With r2SCAN+rVV10, we obtain for Ru(0001) slab, initially bare, with H surface coverage of 15.9 atoms per square nanometre (periodic surface cell, 0.76 nm² in area) (remark: from a provisional projection) a mean ICOHP of the intact back bonds to Ru before the modification (surface Ru bonded to 3 H of the added atoms) of -1.57 eV and a mean ICOHP of the intact back bonds to Ru after the modification (surface Ru bonded to 3 H of the added atoms) of -1.39 eV.